1. fcc copper(110) contact to monoclinic AlGa3N4(010) [wurtzite (11-20)]: r2SCAN+rVV10 with HSE06 band edges (remark: this method failed a lab check: a barrier's change between two metals on one substrate) electron barrier 1.51 eV, hole barrier 2.23 eV
2. tetragonal barium peroxide (001)/cubic silicon(110), fit 4: r2SCAN+rVV10 work of separation 1.90 J/m², shortest distance across 1.58 Å, interface dipole -0.515 eV
3. Fm-3m LaBi(100) on R-3c AlF3(10-14): r2SCAN+rVV10 with HSE06 band edges (remark: this method failed a lab check: a barrier's change between two metals on one substrate) electron barrier 2.24 eV, hole barrier 8.51 eV
4. dinickel silicide/silicon(110) Schottky contact: r2SCAN with HSE06 band edges electron barrier 0.440 eV, hole barrier 0.679 eV [experimental value: Ni2Si on Si: Schottky barrier for electrons 0.66 eV (earlier reports, (111) and (100) substrates)]
5. I-4 Ni3P(110) on F-43m ScPdSb(110): r2SCAN+rVV10 with HSE06 band edges (remark: this method failed a lab check: a barrier's change between two metals on one substrate) electron barrier 0.474 eV, hole barrier -0.0739 eV
6. Pbcn Rh2S3(001) on Pnma SrZrO3(001): r2SCAN+rVV10 with HSE06 band edges valence offset (film less substrate) 2.43 eV, conduction offset (film less substrate) -1.73 eV
7. CuAu-type In0.5Ga0.5As, (1 1 2) slab: r2SCAN+rVV10 ionization potential 5.13 eV
8. Ti5Si4 [Pnma]: DFT-r2SCAN work of adhesion to Mg(0001) by r2SCAN 1.76 J/m², energy of the interface with Mg(0001) by r2SCAN 0.76 J/m², wetting ratio with Mg(0001) by r2SCAN 1.44